Pb2KCuS2F2 (P-4m2)
functional: DFT-HSE06
calculated lowest direct band-gap energy E_dir: 2.549 eV

tetragonal Ti₂FePdSb₂ (I4̄2d), under 2.5 GPa pressure
functional: DFT-HSE06
calculated electronic band gap: 1.16 eV

tetragonal Pt₂Ni₃ (I4/mmm), keeping the Pt₂Ag₃ lattice
functional: DFT-PBEsol
C44: -1.89 GPa
largest local spin magnetic moment μ_spin: 0.866 Bohr magnetons

orthorhombic Lu₂SeO₅ (Aem2), keeping the Bi₂SeO₅ lattice
functional: rVV10
calculated lowest direct band-gap energy E_dir: 3.429 eV

tetragonal NaGaTe₂ (P4̄m2)
functional: DFT-HSE06
calculated electronic band gap: 1.13 eV

tetragonal WPt₄Ni₃ (I4/mmm)
functional: DFT-r2SCAN
V/N: 13.6 A^3/atom

tetragonal CoAg₂Cu (P4/mmm)
functional: DFT-r2SCAN
density of states N(E) averaged over approximately E_F ± 0.2 eV: 0.380 states/eV per atom
largest local spin magnetic moment μ_spin: 2.075 Bohr magnetons

monoclinic LiSnCl₃ (lithium tin trichloride) (Pm)
functional: SCAN
heat of formation: -1.48 eV/atom

Sr2HfNiO6 (P4/mmm)
functional: MS0
remark: doubtful: it includes the strain energy of another functional's geometry
heat of formation: -2.68 eV/atom

orthorhombic BaCa₃O₄ (Cmmm), under 3 GPa pressure
functional: DFT-HSE06
calculated electronic band gap: 4.28 eV

orthorhombic MgCdHg₂Te₄ (Pmm2)
functional: DFT-r2SCAN
mass density: 6.216 g/cm³
mean NN distance: 2.819 Å
a-axis lattice constant: 4.641 Å
unit-cell edge length b: 9.272 Å
c: 6.507 Å
⟨d_NN⟩ (Te site, 4-fold coordination): 2.833 Å

monoclinic AgRbK₂Cl₄ (P2/m)
functional: DFT-HSE06
lowest photon energy hν with α ≥ 10 μm⁻¹: 6.302 eV
589 nm reflectivity: 5.296 %
n at 589 nm: 1.598
absorption index k at 589 nm: 0.000
n at 193 nm: 1.931
absorption index k at 193 nm: 0.194